DFT results

| Crystal | Space group | Case | Functional | Remark | Result | measured |
|---|---|---|---|---|---|---|
| ordered Zr0.5Ti0.5O2 | Pmc21 | neutral O vacancy defect (VO) (next to 2 Ti), 24-atom cell, chemical potentials of the pure elements | DFT-PBE | - | defect formation energy 5.84 eV | - |
| ordered Al0.75Ga0.25P0.75As0.25 | P1 | - | DFT-PBEsol | - | volume 21.0 Å³/atom | - |
| CaMgF4 | I41md | - | PBE+D3 | - | calculated widest gap near the Fermi level 6.757 eV; calculated gap between filled and empty levels 6.757 eV | - |
| TaNbO5 | Pmn21 | (100) face, t_film = 5.7 Å | DFT-PBEsol | doubtful: it includes the strain energy of another functional's geometry | surface energy 0.77 J/m2 | - |
| CuScAsCl | R3m | atomically thin sheet, 3-layer | DFT (LDA) | - | density of states within about 0.2 eV of the Fermi level 0.899 states/eV per atom | - |
| epsilon-Bi2O3 | Pccn | - | HSE06@PBE | - | calculated band gap 3.31 eV | Bi2O3 (P21/c): band gap 2.8 eV (approximate) |
| ordered MgS0.5Te0.5 | P3m1 | neutral S vacancy defect (VS), 36-atom cell, chemical potentials of the pure elements | MACE-MPA-0 (machine-learned potential) | - | defect formation energy 4.33 eV | - |
| ordered In0.5Al0.5As | P-3m1 | (10-10) face, t_film = 6.7 Å | PBEsol+D3(BJ) | doubtful | density of states within about 0.2 eV of the Fermi level 0.406 states/eV per atom | - |
| HgLi3 | Fm-3m | (110) surface, 4.6 Å film | DFT-PBE | - | surface energy 0.56 J/m2 | - |
| ordered In0.5Ga0.5AlO3 | R3 | Cd substituting for In (CdIn), 1 of 4 replaced | WC | doubtful: it includes the strain energy of another functional's geometry | substitution energy 3.07 eV | - |
| LaIn | I4/mmm | - | DFT-PBEsol | - | volume 28.9 Å³/atom | - |
| Fe6Co4NiPd | I4/mmm | - | LAK | - | net moment 2.18 μB/atom | - |